Simulation summary

crystal  space group  method  result
BiScGeTe4  #12  r²SCAN+rVV10  density 6.18 g/cm³; energy above competing phases 37 meV/atom; cohesive energy 3.55 eV/atom
LaBiO2Cl2  #11  DFT-r2SCAN  volume 19.5 Å³/atom
BaScInSe4 (barium scandium indium selenide)  #62  r²SCAN+rVV10  net moment 0.00 μB/atom
Sr3B2N4  #221  DFT-r2SCAN  volume 16.5 Å³/atom
Yb2MgSi2  P4/mbm  r²SCAN+rVV10  net moment 0.00 μB/atom
(100) intermetallic Ba2Ir surface  #140  DFT-PBE  surface energy 0.16 J/m2
Co2CuGe  P-3m1  DFT-r2SCAN  volume 11.7 Å³/atom
Li7Sr2CuN4 (lithium strontium copper nitride)  #44  DFT-r2SCAN  density 2.98 g/cm³; energy above competing phases 9 meV/atom; cohesive energy 3.20 eV/atom
Au3Pd/Os/Ir(111) under +0.8% strain at 90 °C  -  Ours   (PBE)  d-band centre -3.87 eV; lowest exchange energy with the second layer 0.99 eV; M-CO stretch of atop CO 402 cm⁻¹; CO coverage 0.23 ML
HgFe12O13Cl12  P-1  r²SCAN+U+rVV10  energy of formation -1.37 eV/atom
BaSiP2  #122  DFT-r2SCAN  density 3.82 g/cm³; cohesive energy 4.21 eV/atom
(111) NaCl-type ruthenium monohydride surface  -  r²SCAN+rVV10  work function 5.24 eV